Calculated properties

crystal	symmetry	theory	resistivity ρ$_{a}$ at T = 300 K [μΩ·cm]	electrical resistivity along the b axis at 300 K [μΩ·cm]	electrical resistivity along the c axis at 300 K [μΩ·cm]
Ba$_{4}$CaMg$_{3}$	Pmmm	r2SCAN meta-GGA	64	83	100